Computed values

Q: What does harmonic transition-state theory on optB88-vdW//rev-vdW-DF2 give for the reaction Ru(cymene)(chd)* + O* → Ru(cymene)* + cyclo[CH(O)CH2CH2CHCHCH]* on Ru(0001) precovered with 7.5 O per nm² (1.59 nm² cell, chd: 1,3-cyclohexadiene, cymene: p-cymene) (remark: the same calculation in rev-vdW-DF2 missed its lab check on clean surfaces' barriers; includes a transfer of charge that depends on the cell, and is probably overstated; the path may rise further; only an estimate, as no saddle converged; may be too fast, as any rise to the separated fragments isn't counted)?
A: The log10(kf/s⁻¹) at 200 °C, per site at unit coverages is -1.8, the log10(kf/s⁻¹) at 300 °C, per site at unit coverages is 0.8 and the log10(kf/s⁻¹) at 400 °C, per site at unit coverages is 2.6.

Task: estimate the harmonic transition-state theory on RPBE//rev-vdW-DF2 result for the step in which adsorbed CHC and adsorbed O react to give adsorbed C2 and adsorbed OH on Rh(100).
Answer: log10(kf/s⁻¹) at 200 °C, per site at unit coverages 0.6, log10(kf/s⁻¹) at 300 °C, per site at unit coverages 2.7, log10(kf/s⁻¹) at 400 °C, per site at unit coverages 4.2 and log10 of the site-normalized backward rate constant in s⁻¹ at unit coverages, 300 °C 9.1

Task: estimate the harmonic transition-state theory on optB88-vdW//rev-vdW-DF2 result for the reaction Ir(MeCp)(cod)* → Ir(cod)* + (MeCp)* on Ir(111) precovered with 5.6 NH per nm² (1.61 nm² cell, cod: 1,5-cyclooctadiene) (remark: the same calculation in rev-vdW-DF2 missed its lab check on clean surfaces' barriers; the layer has a lower arrangement that the search missed; the search may have missed a lower arrangement of the layer; DFT didn't follow the whole path; may be too fast, as any rise to the separated fragments isn't counted).
Answer: log₁₀ of the forward rate constant kf (s⁻¹) at 200 °C -7.5, log₁₀ of the forward rate constant kf (s⁻¹) at 300 °C -4.0, log₁₀ of the forward rate constant kf (s⁻¹) at 400 °C -1.6 and log10 γ (reaction probability per gas-phase collision with the surface, no blocking by the layer, 300 °C) -11.2